First-principles data

compound  symmetry  method  result
Na2Sb4O7  C2/c, No. 15  r2SCAN  one-dimensional r.m.s. amplitude of vibration of sodium atoms at 298 K 0.151 Å; one-dimensional r.m.s. amplitude of vibration of antimony atoms at 298 K 0.116 Å; one-dimensional r.m.s. amplitude of vibration of oxygen atoms at 298 K 0.132 Å
NaNbS6  Cc, No. 9  r2SCAN  one-dimensional r.m.s. amplitude of vibration of sodium atoms at 298 K 0.195 Å; one-dimensional r.m.s. amplitude of vibration of niobium atoms at 298 K 0.105 Å; one-dimensional r.m.s. amplitude of vibration of sulfur atoms at 298 K 0.131 Å
MgWO4 (magnesium wolframate)  C2/c, No. 15  r2SCAN+rVV10  one-dimensional r.m.s. amplitude of vibration of magnesium atoms at 298 K 0.087 Å; one-dimensional r.m.s. amplitude of vibration of tungsten atoms at 298 K 0.066 Å; one-dimensional r.m.s. amplitude of vibration of oxygen atoms at 298 K 0.087 Å
NaSr3NbO6  R-3c, No. 167  r2SCAN  one-dimensional r.m.s. amplitude of vibration of sodium atoms at 298 K 0.101 Å; one-dimensional r.m.s. amplitude of vibration of strontium atoms at 298 K 0.079 Å; one-dimensional r.m.s. amplitude of vibration of niobium atoms at 298 K 0.062 Å; one-dimensional r.m.s. amplitude of vibration of oxygen atoms at 298 K 0.088 Å
melilite-type Sr2ZnGe2O7  -  r2SCAN  one-dimensional r.m.s. amplitude of vibration of strontium atoms at 298 K 0.099 Å; one-dimensional r.m.s. amplitude of vibration of zinc atoms at 298 K 0.088 Å; one-dimensional r.m.s. amplitude of vibration of germanium atoms at 298 K 0.077 Å; one-dimensional r.m.s. amplitude of vibration of oxygen atoms at 298 K 0.110 Å
Zn2SnGeN4  I-4  r2SCAN  one-dimensional r.m.s. amplitude of vibration of zinc atoms at 298 K 0.073 Å; one-dimensional r.m.s. amplitude of vibration of tin atoms at 298 K 0.060 Å; one-dimensional r.m.s. amplitude of vibration of germanium atoms at 298 K 0.057 Å; one-dimensional r.m.s. amplitude of vibration of nitrogen atoms at 298 K 0.067 Å
BaRuTeO6  P312, No. 149  r2SCAN  one-dimensional r.m.s. amplitude of vibration of barium atoms at 298 K 0.096 Å; one-dimensional r.m.s. amplitude of vibration of ruthenium atoms at 298 K 0.071 Å; one-dimensional r.m.s. amplitude of vibration of tellurium atoms at 298 K 0.071 Å; one-dimensional r.m.s. amplitude of vibration of oxygen atoms at 298 K 0.096 Å
B2SO6  Ibam  r2SCAN  one-dimensional r.m.s. amplitude of vibration of boron atoms at 298 K 0.080 Å; one-dimensional r.m.s. amplitude of vibration of sulfur atoms at 298 K 0.068 Å; one-dimensional r.m.s. amplitude of vibration of oxygen atoms at 298 K 0.087 Å
Mg3Fe2O7  Cmc2_1, No. 36  r2SCAN+U  one-dimensional r.m.s. amplitude of vibration of magnesium atoms at 298 K 0.082 Å; one-dimensional r.m.s. amplitude of vibration of iron atoms at 298 K 0.062 Å; one-dimensional r.m.s. amplitude of vibration of oxygen atoms at 298 K 0.077 Å